A Zn atom (neighbours O at 1.86, 1.87 and 2.05 Å; nearest metal Ga at 2.89 Å; 2.34 Å from the defect) at an O vacancy (charge +1; the missing O was bonded to 1 In, 1 Ga and 2 Zn; nearest metals In at 1.7 Å, Ga at 2.0 Å, Zn at 2.3 Å, Zn at 2.6 Å and Ga at 3.5 Å) in a-InGaZnO<sub>4</sub> (cooling rate 3 K/ps) was studied in r2SCAN meta-GGA (remark: a learned potential made the glass; this form is never the stable one in HSE06), where its site-projected s spin magnetisation (PAW sphere) equals -0.001 electrons, its n<sub>p</sub>↑ − n<sub>p</sub>↓ within the atomic PAW sphere equals 0.002 electrons and its atomic d spin population ρ<sub>d</sub> within the PAW radius equals 0.005 electrons.